First-principles data

Cu2SiS2Se (space group Imm2) / PBEsol (remark: doubtful: the gap is so narrow that the bands may be inverted) / electron band mass 0.30 mₑ
cubic SrSnO3 (space group Pm-3m), -1.5% biaxial strain in the (111) plane / AM05 / electron band mass 0.21 mₑ
triclinic C7H5NO5 (space group P-1), +1.5% (001) biaxial strain, out-of-plane dimension fixed / r²SCAN+D3(BJ)-ATM / electron band mass 3.74 mₑ
In5Ga3Se8 (space group P3m1) / r²SCAN+D3(BJ) / electron band mass 0.13 mₑ
triclinic Ge3H10Cl2N2O4 (space group P-1) / rVV10 (remark: doubtful) / electron band mass 0.96 mₑ
tetragonal YbAsO4 (ytterbium arsenate) (space group I41/amd), +3% strain along the [001] axis, no transverse cell relaxation / MS0 / electron band mass 0.41 mₑ
monoclinic ordered Sc0.375Ga0.125Al0.5N (space group Cm) / r2SCAN / electron band mass 0.35 mₑ
pre-perovskite PbTiO3 (space group I4/m), at 10 GPa / r2SCAN / electron band mass 1.05 mₑ